Computed values

| compound | symmetry | case | lab value | method | remark | result |
|---|---|---|---|---|---|---|
| hexagonal Li2MgPb | No. 194 | - | - | DFT (LDA) | doubtful: it includes the strain energy of another functional's geometry | energy of formation -0.29 eV per atom |
| orthorhombic WMo3Te8 | No. 25 | under uniaxial strain of +1% in the [100] direction | - | rev-vdW-DF2 | - | theoretical band gap 0.70 eV |
| hexagonal ReSSe | No. 186 | - | - | optB88-vdW | - | density of states within about 0.2 eV of the Fermi level 0.934 states/eV per atom |
| VTi2MoSi8 | P4/mmm | - | - | DFT (PBE) | doubtful: it includes the strain energy of another functional's geometry | energy of formation -0.39 eV per atom |
| B2Nb2SO7 | Cm | -3% biaxial strain in the (010) plane | - | DFT (PBEsol) | - | volume 9.5 Å³ per atom |
| Nb2O5 | Pmmn | - | Nb2O5 (phase not stated): formation enthalpy = -1905 kJ/mol (298 K) | DFT (r2SCAN) | - | energy of formation -2.88 eV per atom |
| cubic Sn2ZrTiO6 | No. 225 | - | - | PBE+U | - | mean electron mass 0.25 electron masses |
| tetragonal Al2PN | No. 115 | lattice fixed to that of Ga2PN | - | DFT (PBE) | - | mean distance to the nearest neighbour 2.117 Å; mean distance from the Al site to its 4 nearest neighbours 2.191 Å |
| MgCd3S2Se2 | Amm2 | - | - | SevenNet-0 (machine-learned potential) | - | lowest optical phonon at the zone centre (negative if imaginary) 36.48 cm⁻¹ |
| monoclinic Hf2ZrTiSi4 | No. 6 | +4.5% isotropic strain within the (001) plane | - | DFT (r2SCAN) | - | volume 17.5 Å³ per atom |
| tetragonal La2FeAlO6 | No. 123 | - | - | rev-vdW-DF2 | doubtful: it includes the strain energy of another functional's geometry | energy of formation -3.09 eV per atom |
| tetragonal Li2CdSiSe4 | No. 82 | - | - | DFT (r2SCAN) | - | lowest optical phonon at the zone centre (negative if imaginary) 59.12 cm⁻¹ |
| rhombohedral In2Ga3As5 | No. 160 | - | - | DFT (PBE) | - | energy of formation -0.28 eV per atom |
| monoclinic Mg2Hg3STe4 | No. 8 | - | - | SCAN | - | mean electron mass 0.05 electron masses |
| tetragonal LFP (LiFePO4) | No. 82 | collinear AFM, moments changing sign from one (110) plane to the next | LiFePO4 (olivine, Pnma): density = 3.6 g/cm³ (theoretical density) | DFT (PBEsol) | - | density 3.142 g/cm³; mean distance to the nearest neighbour 1.675 Å |
| zinc-blende CdTe | F-43m | +1% uniaxial strain along [111], other dimensions held | unstrained CdTe (F-43m): band gap = 1.44 eV (298 K) | revPBE | - | theoretical band gap 0.82 eV |